Simulation summary

Within DFT-HSE06, columbite CaNb2O6 is found to have a calculated band gap of 5.34 eV.

K3NdSb2O6 in P-3 was studied in DFT-r2SCAN (remark: 4f levels left out), where its calculated band gap equals 3.30 eV.